Ti-Zn-Al compound Ti2ZnAl3 (P63/mmc, No. 194), (10-10) facet, t_film = 8.9 Å / r2SCAN meta-GGA / density of states within about 0.2 eV of the Fermi energy 0.801 states/eV per atom
Ti3RhPt2 (P4/mmm), (101) surface, 10.9 Å film / DFT (PBEsol) / density of states within about 0.2 eV of the Fermi energy 1.190 states/eV per atom
WPd4Au (Pmmm), (110) surface, 4.5 Å film / HSE12 (remark: doubtful: the average over energy may be far from the value at the Fermi level itself, and can even change the other way) / density of states within about 0.2 eV of the Fermi energy 0.311 states/eV per atom
scandium hafnium nitride (Sc2Hf2N3) (C2/m, No. 12) / r2SCAN+SOC / density of states within about 0.2 eV of the Fermi energy 0.290 states/eV per atom
Ca-Ni-Ga compound Ca2Ni2Ga3 (C2/m, No. 12), (100) facet, t_film = 4.5 Å / DFT (PBEsol) / density of states within about 0.2 eV of the Fermi energy 0.696 states/eV per atom
Sc-Hf-Zr compound ScHf2Zr4 (R-3m, No. 166), (11-20) facet, t_film = 7.9 Å / DFT (PBEsol) / density of states within about 0.2 eV of the Fermi energy 1.192 states/eV per atom
thorium monocarbide, film with its surfaces parallel to the (001) planes, roughly 8 Å in thickness, outermost Th sites occupied by Zr / v2-sregTM / density of states within about 0.2 eV of the Fermi energy 0.602 states/eV per atom
Ag-Ga compound Ag3Ga2, film with its surfaces parallel to the (0001) planes, approximately 11 Å thick / DFT (PBEsol) / density of states within about 0.2 eV of the Fermi energy 0.275 states/eV per atom